{"compound": "bare ruthenium(0001)", "system": "reaction Hf(OtBu)4 → C16H35HfO4* + H* (by C-H scission; Hf(OtBu)4 = tetrakis(tert-butoxo)hafnium) at a full inhibitor layer of acetylacetone (enol) (bound by Hacac → C5H7O2* + ½ H2; 2.5 per nm²), less one molecule per cell,, 1.57 nm² surface unit cell", "method": "r2SCAN+rVV10", "q_Bader of the reacting Ru atom at the transition state [e]": 0.10, "q_Bader of the reacting C atom at the transition state [e]": -0.18, "q_Bader of the reacting H atom at the transition state [e]": -0.07}